DFT results

ZrCrSe4 (P2/m)
functional: r2SCAN+rVV10
mass density: 5.561 g/cc
average nearest-neighbor distance ⟨d_NN⟩: 2.560 Å
cell parameter a: 5.978 Å
lattice constant b: 3.682 Å
c lattice constant: 6.228 Å
interaxial angle β in the conventional cell: 90.14 °